| compound | space group | functional | remark | highest phonon wavenumber at q = 0 (without LO–TO splitting) [cm⁻¹] |
|---|---|---|---|---|
| Ba2TaGeO6 | P4/mmm | HSE06 | without LO-TO splitting | 596 |